First-principles data

monoclinic Fe<sub>3</sub>Mn<sub>2</sub> (C2/c)
functional: r2SCAN
net spin moment: 3.17 μB/atom

trigonal Sc<sub>2</sub>MgS<sub>3</sub> (P-3m1)
functional: isotropic Eliashberg theory in r2SCAN
r2SCAN superconducting transition temperature from isotropic Eliashberg theory including any spin-orbit correction: 2.6 K

cubic cerium(IV) oxide
functional: r2SCAN
a-axis lattice thermal conductivity at room temperature (r2SCAN, phonon BTE): 13.94 W m⁻¹ K⁻¹
r2SCAN lattice thermal conductivity κ<sub>L</sub> in the b direction at room temperature from the phonon Boltzmann equation: 13.94 W m⁻¹ K⁻¹
κ<sub>L</sub> along c at room temperature (r2SCAN-BTE): 13.94 W m⁻¹ K⁻¹
mean free path above which phonons carry half of the heat at room temperature (Boltzmann transport, r²SCAN): 9.2 nm
isotropic average of the lattice thermal conductivity tensor at room temperature without isotopic disorder (phonon Boltzmann equation, r2SCAN meta-GGA): 13.96 W m⁻¹ K⁻¹
four-phonon scattering rate of heat-carrying phonons normalized to their total rate at room temperature (Boltzmann equation, r2SCAN functional): 4.7 %
experiment: thermal conductivity 11.7 W/(m K) (320 K, sample density 6.20 g/cm3), thermal conductivity 12 W/(m K) (300 K, technical insulator ceramic, not fully dense)

tetragonal Cd<sub>4</sub>Pt<sub>2</sub>Sr (P4<sub>2</sub>/mnm)
functional: r2SCAN+rVV10
formation energy from the elements: -0.51 eV per atom

monoclinic In<sub>4</sub>HgTe<sub>3</sub>(001) slab (C2/m)
functional: r2SCAN
surface energy: 0.24 J/m^2

NaNb3O6 (Immm)
functional: HSE06
mean atomic volume: 11.8 Å3/atom

rhombohedral CsSbO<sub>3</sub> (R-3)
functional: HSE06+D3
mean atomic volume: 18.2 Å3/atom

orthorhombic Ga<sub>3</sub>Ba<sub>4</sub>Si (Pmm2)
functional: r2SCAN
highest magnetic moment on any atom: 0.10 μ_B
μ<sub>0M</sub>: 0.00 T
magnitude of the spin polarization at the Fermi level: 0.00 %
energetic preference for ferromagnetism over the lowest-lying alternative ordering: -11 meV per magnetic atom

monoclinic InAsTe<sub>3</sub> (P2<sub>1</sub>/m)
functional: rev-vdW-DF2
net spin moment: 0.00 μB/atom

hexagonal rhodium monoboride (RhB) (P6<sub>3</sub>/mmc), (10-13) facet
functional: r2SCAN
surface energy: 2.15 J/m^2

cubic MnTi (Pm-3m), spin-paired calculation
functional: r2SCAN
modulus of rigidity (G): 59.2 GPa
E: 161 GPa

perovskite calcium hafnium oxide, start: HSE06
functional: G0W0 from HSE06 (with r2SCAN's spin-orbit coupling added)
minimum direct G0W0 band gap with spin-orbit coupling (HSE06 starting point): 7.23 eV
minimum direct gap minus fundamental gap (G0W0 on HSE06, with spin-orbit coupling): 0.00 eV

tetragonal Ti<sub>4</sub>SrO<sub>9</sub> (P4/n)
functional: r2SCAN
lattice contribution to the thermal conductivity at room temperature, maximized over direction (Boltzmann equation, r2SCAN functional): 7.91 W m⁻¹ K⁻¹

orthorhombic Cd<sub>3</sub>Cs<sub>2</sub>Te<sub>4</sub> (Ibam)
functional: r2SCAN+rVV10
formation energy from the elements: -0.87 eV per atom

orthorhombic Zr<sub>5</sub>Mg<sub>3</sub> (Amm2)
functional: Meep, on r2SCAN
WGP extinction ratio at 365 nm: 25.8 dB
wire-grid transmittance T at λ = 365 nm: 69 %

tetragonal Ni<sub>6</sub>SbTe<sub>2</sub> (I-4m2)
functional: r2SCAN+rVV10
mean atomic volume: 15.8 Å3/atom

rhombohedral NiMgF<sub>6</sub> (R-3), temperature: 300, grain: 20
functional: r2SCAN+U+rVV10
maximum directional κ<sub>L</sub> at room temperature from the r2SCAN+U phonon Boltzmann transport equation: 13.92 W m⁻¹ K⁻¹
directionally averaged isotopically pure lattice thermal conductivity κ<sub>lat</sub> at room temperature from the Boltzmann transport equation with r²SCAN+U: 11.47 W m⁻¹ K⁻¹
4-phonon to total scattering rate ratio τ<sub>4ph</sub>⁻¹/τ<sub>tot</sub>⁻¹ for heat-carrying modes (phonon BTE, r2SCAN+U, 300 K): 8.6 %
mean free path at which the normalized cumulative κ<sub>ph</sub> reaches 0.5 at room temperature in r²SCAN+U BTE calculations: 38.4 nm
κ<sub>L</sub> along a at room temperature (BTE, r2SCAN+U): 10.13 W m⁻¹ K⁻¹
lattice contribution to the thermal conductivity along b at room temperature (Peierls–Boltzmann equation, r2SCAN with a Hubbard U correction): 10.13 W m⁻¹ K⁻¹

monoclinic In<sub>3</sub>AsS<sub>3</sub> (Cm)
functional: HSE06 with spin-orbit coupling where it matters, at 300 K
conduction-band DOS effective mass from HSE06: 0.16 m_e

rhombohedral LaBa<sub>2</sub>SbO<sub>6</sub> (R-3)
functional: r2SCAN
calculated bandgap energy: 4.91 eV

1T-PtSe2 (P-3m1)
functional: r2SCAN+rVV10
formation energy from the elements: -0.44 eV per atom

monoclinic InMgAgSe<sub>3</sub> (Cm)
functional: HSE06
calculated bandgap energy: 1.19 eV

orthorhombic RhCa<sub>3</sub>C<sub>4</sub> (Immm)
functional: r2SCAN, from the optical spectrum
conduction-electron plasma energy: 3.54 eV

Pr2Pd3Ge5 (Ibam)
functional: r2SCAN
electrical resistivity at 300 K: 47.7 micro-ohm cm

FeSi (Pm-3m), (110) surface, no spin
functional: r2SCAN
work function Φ: 4.97 eV

clinoenstatite-type magnesium metagermanate
functional: r2SCAN+rVV10
modulus of rigidity (G): 75 GPa
E: 190 GPa

tetragonal VNbO<sub>5</sub> (P4/n)
functional: r2SCAN+U+rVV10
net spin moment: 0.00 μB/atom

orthorhombic bismuth orthotantalate
functional: HSE06
lattice contribution to the a-axis thermal conductivity at room temperature (HSE06 + BTE): 4.36 W m⁻¹ K⁻¹
κ<sub>L</sub> along b at room temperature (BTE, HSE06): 3.34 W m⁻¹ K⁻¹
phonon thermal conductivity along c at room temperature from Boltzmann transport calculations with the HSE06 hybrid functional: 3.21 W m⁻¹ K⁻¹
Λ<sub>50</sub> at room temperature (phonon BTE, HSE06): 9.2 nm
mean phonon thermal conductivity κ<sub>ph</sub> at room temperature for isotopically pure material (Boltzmann transport, HSE06): 3.65 W m⁻¹ K⁻¹
HSE06-BTE ratio of four-phonon to total scattering for heat-conducting modes at room temperature: 9.8 %

tetragonal Au<sub>4</sub>V(231) slab (I4/m)
functional: r2SCAN
work function Φ: 4.79 eV

tetragonal UAgF<sub>6</sub> (P4<sub>2</sub>/mcm)
functional: r2SCAN+U
modulus of rigidity (G): 5 GPa
E: 16 GPa

trigonal Bi<sub>2</sub>Ca<sub>4</sub>O<sub>9</sub> (P-3c1)
functional: r2SCAN+rVV10
lattice contribution to the thermal conductivity at room temperature, maximized over direction (Boltzmann equation, r2SCAN functional): 6.45 W m⁻¹ K⁻¹

rhombohedral AuLaO<sub>2</sub> (R-3m)
functional: HSE06
net spin moment: 0.00 μB/atom

monoclinic ZnCa<sub>2</sub>Se<sub>3</sub> (Cc)
functional: r2SCAN+rVV10
bulk modulus B: 40 GPa